Computed values

With r2SCAN meta-GGA, we obtain for SrMg$_2$InSn (I4mm) a wavelength (dip in reflectance) of 450 nm and a reflectance (dip in reflectance) of 45 %.
With r2SCAN meta-GGA, we obtain for LaLu$_3$S$_6$ (P2$_1$/m) a field gradient Vzz (La) of -3.76 ×10²¹ V/m², a field gradient's asymmetry (La) of 0.30, a quadrupole coupling size (La) of 18.8 MHz and a highest NQR line (La) of 3.98 MHz.
With r2SCAN meta-GGA, we obtain for Fe$_2$AlSi (Pm$\bar{3}$m) an interband ε2 (0.5 eV) of 12, an interband ε2 (0.75 eV) of 5.9, an interband ε2 (1 eV) of 4.6, an interband ε2 (1.25 eV) of 6.1, an interband ε2 (1.5 eV) of 9.1 and an interband ε2 (2 eV) of 17.
With r2SCAN meta-GGA, we obtain for Sr$_2$Rh$_4$ZnAs$_3$ (P$\bar{4}$m2) a quadrupole coupling size (Zn) of 4.39 MHz and a highest NQR line (Zn) of 1.32 MHz.
With r²SCAN+rVV10 shifted to the HSE06 gap, we obtain for NaH$_2$SeI (Pmma) a refractive index at long wavelengths of 1.82, an electronic permittivity of 3.30, a refractive index at 589 nm of 1.87, a birefringence at long wavelengths of 0.187, a birefringence at 589 nm of 0.217 and a Abbe number of 22.
Calculations on ScFe2BP (I4mm) with r2SCAN meta-GGA yield a reflectance (450 nm) of 49 %, a reflectance (550 nm) of 50 %, a reflectance (633 nm) of 52 % and a reflectance (650 nm) of 52 %.
Calculations on TiPdBi (I4/mmm) with r2SCAN meta-GGA yield a nearest neighbours (Ti–Pd) of 2.76 Å and a nearest neighbours (Pd–Bi) of 2.96 Å.
Calculations on BaAg$_2$GeSe$_4$ (I222) with r²SCAN+rVV10 yield a field gradient Vzz (Ge) of 1.27 ×10²¹ V/m², a field gradient's asymmetry (Ge) of 0.07, a quadrupole coupling size (Ge) of 6.00 MHz, a highest NQR line (Ge) of 1.00 MHz, a field gradient Vzz (Se) of 29.2 ×10²¹ V/m² and a field gradient's asymmetry (Se) of 0.67.
Calculations on Zr$_3$Pd$_2$N (Cmmm) with r2SCAN meta-GGA yield an interband ε2 (0.5 eV) of 68, an interband ε2 (0.75 eV) of 43, an interband ε2 (1 eV) of 32, an interband ε2 (1.25 eV) of 26, an interband ε2 (1.5 eV) of 25 and an interband ε2 (2 eV) of 16.
With r2SCAN meta-GGA, we obtain for Cu$_2$GaAsSe$_4$ (I$\bar{4}$2m) a computed band gap of 0.12 eV.
Calculations on Ta$_4$Nb$_5$W (P4/mmm) with r2SCAN meta-GGA yield a reflectance (450 nm) of 51 %, a reflectance (550 nm) of 49 %, a reflectance (633 nm) of 50 % and a reflectance (650 nm) of 51 %.
With r²SCAN shifted to the HSE06 gap, we obtain for BaMo$_2$O$_5$(SeO$_3$)$_2$ (Cmc2$_1$) an onset of direct absorption at 1 per μm of 4.04 eV, a computed onset above band gap of 0.16 eV, an onset of direct absorption at 10 per μm of 4.33 eV, a direct absorption at 589 nm of 0.00 per μm and an efficiency of an ideal solar cell 0.5 μm thick by direct absorption of 0.0 %.